[DFT (r2SCAN)] tetragonal Zr3Sb (101) (I-4, No. 82), top layer Zr, then Zr and Sb: E_vac − EF = 3.41 eV
[r²SCAN+rVV10 with HSE06 band edges] monoclinic InGa2Sb3 (Cc, No. 9), substitutional tin impurity at the indium site, in the growth limit that most favours this defect: formation energy at the VBM for charge state +1 = -0.07 eV, formation energy at the VBM for charge state 0 = 0.57 eV
[hybrid DFT (HSE06)] tetragonal AgPb4O4Cl (001) (P4/n, No. 85), top layer half a plane of Cl, then 4 Pb, from the bulk band edges: E_vac − E_CBM = 2.97 eV
[DFT (r2SCAN)] tetragonal HgBeSe2 (102) (I-42d, No. 122), top layer Se, then Hg2Be2Se2, from the bulk band edges: E_vac − E_CBM = 4.49 eV